Computed values

compound	symmetry	system	theory	remark	work function [eV]	lab value
potarite (PdHg)	P4/mmm	(1 1 0) slab, 8.5 Å thin film	PBE	-	4.4	-
1T-PtSSe	-	nanosheet, 4-layer slab	r2SCAN	doubtful	5.8	-
YCu	Pm-3m	(1 1 0) slab, 7.4 Å thin film	PBE	-	3.2	-
NiGa2S4	P-3m1	nanosheet, 1 ML	PBE+D2	not the ground state; doubtful	4.4	-
Zr2Si	I4/mcm	(1 0 1) slab, 4.1 Å thin film	LDA	-	3.3	-
RuRhAl2	-	(110) film, about 10 Å thick, with Ge for the outermost Al	PBEsol	-	4.9	-
CuSnO2	P4mm	nanosheet, 3-layer slab	rev-vdW-DF2	doubtful	5.1	-
B20 NiSi	-	(0 0 1) slab, 6.7 Å thin film	LDA	-	4.7	NiSi (Pnma): work function 4.82 eV
W2GeSi3	Amm2	(0 1 0) slab, 4.6 Å thin film	LDA	-	4.7	-
Cu3Sn	-	(0001) film, about 9 Å thick, with Au for the outermost Sn	r2SCAN+D3(BJ)	-	4.8	-
ZrTiPt2Si2	Pmn2_1	(1 0 0) slab, 7.7 Å thin film	LDA	-	4.4	-
Ba2N	R-3m	(11-20) surface, 5.9 Å film	PBEsol	-	2.1	-
Mn2SiGe	P2_1	(1 0 0) slab, 9.1 Å thin film	PBEsol	-	4.4	-
TiTaRu4Al2	R-3m	(11-20) slab, 4.3 Å thin film	PBEsol	-	4.7	-
W2MoS6	-	Bi substituting for W (site 1 of 2) in a sheet, 16.7% Bi	r2SCAN	-	5.6	-
IrAl3	Pm-3m	(1 1 1) slab, 13.3 Å thin film	r2SCAN	-	4.5	-
Ti2PtNiSi2	Pmn2_1	(1 0 0) slab, 5.6 Å thin film	r2SCAN	-	4.5	-
AlTaCSi	R3m	(11-20) surface, 6.1 Å film	PBEsol	-	4.1	-
NiSi2	Fm-3m	(111) surface, 15.6 Å film	PBEsol	-	4.6	NiSi2 (Fm-3m): work function 5.03 eV
LiAuAsCl	Pmmn	(0 1 0) slab, 9.5 Å thin film	PBE+D3(BJ)	-	4.6	-
NbW2	I4/mmm	(0 0 1) slab, 9.7 Å thin film	PBEsol	-	4.2	-
sudburyite (PdSb)	P63/mmc	(11-20) surface, 6.1 Å film	revPBE	-	4.3	-
HfVN2	P-6m2	(11-20) surface, 8.9 Å film	LDA	-	2.8	-
SnCuS2	P4mm	nanosheet, 3-layer slab	rSCAN	doubtful	4.4	-